| Crystal | Symmetry | Method | Remark | Enthalpy of formation [eV atom⁻¹] |
|---|---|---|---|---|
| Hf8N5 | P-4m2 | rSCAN | doubtful: it includes the strain energy of another functional's geometry | -1.58 |
| hexagonal SbTaBi<sub>2</sub>F<sub>2</sub> | P-6m2 | SevenNet-l3i5 (machine-learned potential) | doubtful: it includes the strain energy of another functional's geometry | -0.65 |
| L12 FeNi3 | Pm-3m | DFT (PBE) | - | -0.09 |
| monoclinic In<sub>2</sub>GaSb<sub>2</sub>As | Cm | revPBE+D3(BJ) | - | -0.08 |
| rhombohedral Hf<sub>2</sub>Sn<sub>3</sub>O<sub>10</sub> | R-3m | RPBE | - | -1.98 |
| tetragonal Pb<sub>2</sub>TiTaO<sub>6</sub> | I4/m | DFT (r2SCAN) | doubtful: it includes the strain energy of another functional's geometry | -2.45 |
| hexagonal EuAu<sub>5</sub> | P6/mmm | MACE-MPA-0 (machine-learned potential) | - | -0.43 |
| trigonal Lu<sub>2</sub>Ge<sub>2</sub>O<sub>5</sub> | P-3m1 | SevenNet-l3i5 (machine-learned potential) | doubtful: it includes the strain energy of another functional's geometry | -2.16 |
| orthorhombic Hf<sub>2</sub>ZrC<sub>3</sub> | Cmmm | SevenNet-l3i5 (machine-learned potential) | - | -0.95 |
| hexagonal ordered Ge<sub>1.5</sub>Si<sub>1.5</sub>N<sub>4</sub> | P-6 | DFT (PBE) | - | -0.52 |
| rhombohedral ordered Sc<sub>0.8</sub>Al<sub>0.2</sub>N | R-3m | DFT (PBEsol) | - | -1.89 |
| HfZr2S3Se3 | P3m1 | DFT-LDA | doubtful: it includes the strain energy of another functional's geometry | -1.51 |
| tetragonal ordered SrTi<sub>0.5</sub>Hf<sub>0.5</sub>O<sub>3</sub> | P4/mmm | SevenNet-l3i5 (machine-learned potential) | - | -3.24 |
| MgAg2Au | Fm-3m | r2SCAN+rVV10 | doubtful: it includes the strain energy of another functional's geometry | -0.20 |
| Co3Ag | Pmmm | DFT (PBEsol) | - | 0.28 |
| rhombohedral Mg2AsBr | R3m, no. 160 | DFT (r2SCAN) | - | -0.92 |